Calculated properties

BaPbGe2O6 in Fm-3m by MACE-MPA-0 (machine-learned potential) => energy of formation -1.83 eV/atom
WPbSSe₃ in Pm, no. 6 by MS-B86bl (remark: doubtful: it includes the strain energy of another functional's geometry) => energy of formation -0.14 eV/atom